Simulation summary

B2GP-PLYP-D3(BJ)//ωB97X-D3(BJ) gives the gas-phase dissociative ionization e⁻ + Hf(CH2Ph)Cl3 → Hf(CH2Ph)Cl2⁺ (rearranged) + Cl + 2 e⁻ (remark: not checked against measurements) a reaction threshold energy from thermochemistry at 0 K of 10.70 eV. PBE0-D3(BJ)//ωB97X-D3(BJ) gives the gas-phase dissociative ionization e⁻ + GeMe2F → GeMe2⁺ + F + 2 e⁻ (remark: not checked against measurements) a reaction threshold energy from thermochemistry at 0 K of 12.08 eV. CCSD(T)//ωB97X-D3(BJ) gives the electron-attachment-induced cleavage of vapor-phase CBr2I into neutral CBr2 and the atomic iodine anion (remark: not checked against measurements) a reaction threshold energy from thermochemistry at 0 K of -1.30 eV. r²SCAN-D4//ωB97X-D3(BJ) predicts that the gas-phase dissociative ionization e⁻ + Nb(NtBu)Br2 → NbBr2⁺ + NtBu + 2 e⁻ (remark: not checked against measurements) has a reaction threshold energy from thermochemistry at 0 K of 13.14 eV. ωB97M-V//ωB97X-D3(BJ) predicts that electron-impact polar dissociation of GeS gas to S⁻ + Ge⁺ (remark: not checked against measurements) has a reaction threshold energy from thermochemistry at 0 K of 11.10 eV. CCSD(T)//ωB97X-D3(BJ) predicts that the process GeH2I2(g) + e⁻ → GeH2I(g) + I⁺(g) + 2e⁻ (remark: not checked against measurements) has a reaction threshold energy from thermochemistry at 0 K of 12.93 eV. B2GP-PLYP-D3(BJ)//ωB97X-D3(BJ) predicts that F atom elimination from InF2Cl upon gas-phase electron capture to leave the InFCl⁻ anion (remark: not checked against measurements) has a reaction threshold energy from thermochemistry at 0 K of 1.08 eV. PBE0-D3(BJ)//ωB97X-D3(BJ) predicts that the process ZrF3(NH2)(g) + e⁻ → ZrF2(NH2)(g) + F⁺(g) + 2e⁻ (remark: not checked against measurements) has a reaction threshold energy from thermochemistry at 0 K of 23.95 eV. B2GP-PLYP-D3(BJ)//ωB97X-D3(BJ) gives the gas-phase dissociative ionization e⁻ + HfF(NH2) → Hf(NH2)⁺ + F + 2 e⁻ (remark: not checked against measurements; the spin-orbit correction may lower a closed shell slightly too much) a reaction threshold energy from thermochemistry at 0 K of 13.15 eV. r²SCAN-D4//ωB97X-D3(BJ) predicts that the gas-phase dissociative electron attachment e⁻ + HNEt2 → CH3CH2NHCH2⁻ + CH3 (parent molecule: diethylamine) (remark: not checked against measurements) has a reaction threshold energy from thermochemistry at 0 K of 3.63 eV. CCSD(T)//ωB97X-D3(BJ) predicts that the gas-phase dissociative ionization e⁻ + SiF(OH)3 → SiF(OH)2⁺ + OH + 2 e⁻ (remark: not checked against measurements) has a reaction threshold energy from thermochemistry at 0 K of 13.36 eV. r²SCAN-D4//ωB97X-D3(BJ) gives the gas-phase ion-pair formation e⁻ + BMe(OMe) → BMe⁺ + OCH3⁻ + e⁻ (remark: not checked against measurements) a reaction threshold energy from thermochemistry at 0 K of 11.84 eV. r²SCAN-D4//ωB97X-D3(BJ) gives the process SiH3SiH(g) + e⁻ → Si(SiH3)(g) + H⁺(g) + 2e⁻ (remark: not checked against measurements) a reaction threshold energy from thermochemistry at 0 K of 16.68 eV. ωB97M-V//ωB97X-D3(BJ) predicts that the CO⁺ + GeCl2 + 2e⁻ fragmentation channel of gas-phase GeCl2(CO) under electron impact (remark: not checked against measurements) has a reaction threshold energy from thermochemistry at 0 K of 14.33 eV. B2GP-PLYP-D3(BJ)//ωB97X-D3(BJ) gives the gas-phase dissociative ionization e⁻ + InMe(NH2) → In(NH2) + CH3⁺ + 2 e⁻ (remark: not checked against measurements) a reaction threshold energy from thermochemistry at 0 K of 10.47 eV. CCSD(T)//ωB97X-D3(BJ) gives H atom elimination from SiH3(OCH2CF3) upon gas-phase electron capture to leave the SiH2(OCH2CF3)⁻ anion (remark: not checked against measurements) a reaction threshold energy from thermochemistry at 0 K of 2.15 eV.